First-principles data

formula, symmetry, system, theory, cell length a [angstrom], cell length b [angstrom], c lattice constant [angstrom], average distance from the dopant site to its 8 nearest neighbors [angstrom], volume change per atom [%]
Ba2WO3F4, Cc, "Cl substituting for F (site 3 of 4), 1 in 16", HSE06, 11.55, 9.539, 7.249, 3.093, 2.658